Compound  Space group  Case  Functional  Remark  Result
wurtzite gallium(III) nitride  P63mc  vacancy–P complex (V_N–P_N), net magnetization 1 μB (q = +2), 0 μB (q = +1)  r2SCAN meta-GGA  one charge is never the lowest (negative U); one charge would lose its carrier to a band  mass-weighted displacement ΔQ between the charge states (+2/+1) 3.11 amu^½ Å; largest displacement of an atom between the charge states (+2/+1) 0.22 Å
4H-silicon carbide  -  vacancy–S complex (V_Si–S_C), hk configuration, C(h) and Si(k) sites, total magnetic moment 2 μ_B for q = 0 and 1 μ_B for q = -1  HSE06 hybrid DFT  the spin is unsure  mass-weighted displacement ΔQ between the charge states (0/-1) 0.79 amu^½ Å; largest displacement of an atom between the charge states (0/-1) 0.07 Å
m-hafnia  -  H–Ba complex (H_i–Ba_Hf), net magnetization 0 μB (q = +1), 1 μB (q = 0)  HSE06 hybrid DFT  one charge is never the lowest (negative U)  mass-weighted displacement ΔQ between the charge states (+1/0) 4.87 amu^½ Å; largest displacement of an atom between the charge states (+1/0) 0.47 Å
β-silicon nitride  -  H–vacancy complex (H_i–V_N), nitrogen site having 3 silicon neighbours, mean distance 1.73 Å, excess of spin-up over spin-down worth 1 μB at charge +1 and 0 μB at charge 0, charge 0 relaxed to a metastable form  DD-r²SCAN  one charge is never the lowest (negative U)  mass-weighted displacement ΔQ between the charge states (+1/0) 2.71 amu^½ Å; largest displacement of an atom between the charge states (+1/0) 0.30 Å
silicon-I  -  Cu–Sn complex (Cu_i–Sn_Si), net magnetization 0 μB (q = +1), 1 μB (q = 0)  HISS  depends on the cell's size  mass-weighted displacement ΔQ between the charge states (+1/0) 0.25 amu^½ Å; largest displacement of an atom between the charge states (+1/0) 0.01 Å